[HSE06 on r2SCAN geometries] silicon-doped cubic BN (space group F-43m), 1.56% B-site substitution, 1.3×10²¹ cm⁻³, periodic charge-neutral doping, pristine r2SCAN lattice constants, SOC not included (remark: not checked against measurements): free electrons per dopant = 1, computed Eg (undoped host) = 5.786 eV
[LAK on r2SCAN+rVV10 geometries] Si_In-substituted γ-InSe (R3m) at an Si fraction of 2% on the In site, 3.4×10²⁰ cm⁻³, bulk, neutral dopants in a periodic supercell, site with 3 Se and 1 In neighbors below the layer midplane (along z), pristine r2SCAN+rVV10 lattice constants, 3m site symmetry, SOC neglected (remark: not checked against measurements; another form is close in energy, and other methods may prefer it): free electrons per dopant = 1
[HSE06 on r2SCAN geometries] wurtzite CdSe (P63mc) with Cl on 2.78% of the Se sites (4.9×10²⁰ cm⁻³), periodic array of neutral dopants, at the undoped r2SCAN+rVV10 lattice, no spin-orbit coupling (remark: not checked against measurements): free electrons per dopant = 1, computed Eg (undoped host) = 1.556 eV
[HSE06 on r2SCAN geometries] cubic ZnS (F-43m) with Cl on 3.12% of the S sites (8.0×10²⁰ cm⁻³), periodic array of neutral dopants, at the undoped r2SCAN lattice, no spin-orbit coupling (remark: not checked against measurements): free electrons per dopant = 1, computed Eg (undoped host) = 3.357 eV
[r²SCAN] InN (P63mc) with Sn on 6.25% of the In sites (2.0×10²¹ cm⁻³), periodic array of neutral dopants, at the undoped r2SCAN lattice, no spin-orbit coupling (remark: not checked against measurements): free electrons per dopant = 1
[HSE06 on r2SCAN geometries] Al-doped Zn2SnO4 (P4122), 6.25% Al_Zn, 1.5×10²¹ cm⁻³, charge-neutral periodic doping, site bonded to 6 oxygen atoms, cell fixed to the undoped r2SCAN lattice, dopant site symmetry 2, no spin-orbit interaction (remark: not checked against measurements): free electrons per dopant = 1, computed Eg (undoped host) = 3.226 eV
[HSE06 on r2SCAN geometries] wurtzite CdS (P6₃mc) containing 1.2×10²¹ cm⁻³ of Cl on the S site (6.25% substitution), periodic doping, neutral charge state, lattice vectors held at pristine r2SCAN+rVV10 values, SOC off (remark: not checked against measurements): free electrons per dopant = 1, computed Eg (undoped host) = 2.215 eV
[TASK on r2SCAN geometries] AlAs (F-43m) with Si on 1.56% of the Al sites (3.4×10²⁰ cm⁻³), periodic array of neutral dopants, at the undoped r2SCAN lattice, no spin-orbit coupling (remark: not checked against measurements): free electrons per dopant = 1
[LAK on r2SCAN geometries] Te-substituted AlP (F-43m, 1.56% Te occupancy on the P site, 3.8×10²⁰ cm⁻³), periodic charge-neutral doping, pristine r2SCAN lattice constants, SOC not included (remark: not checked against measurements): free electrons per dopant = 1
[r²SCAN] I-substituted ZnO (P63mc, O-site dopant fraction 6.25%, dopant concentration 2.6×10²¹ cm⁻³), periodic charge-neutral doping, pristine r2SCAN lattice constants, SOC not included (remark: not checked against measurements; the structure may be peculiar to so small a cell): free electrons per dopant = 1
[LAK on r2SCAN geometries] H-doped Zn2SnO4 (P4122), 3.12% H_O, 1.5×10²¹ cm⁻³, periodic array of neutral dopants, site beside 3 Zn and 1 Sn, at the undoped r2SCAN lattice, site symmetry 1, no SOC (remark: not checked against measurements): free electrons per dopant = 1
[LAK on r2SCAN geometries] cubic ZnS:Cl (F-43m) with Cl_S on 1.56% of S sites, 4.0×10²⁰ cm⁻³, periodic charge-neutral doping, pristine r2SCAN lattice constants, SOC not included (remark: not checked against measurements): free electrons per dopant = 1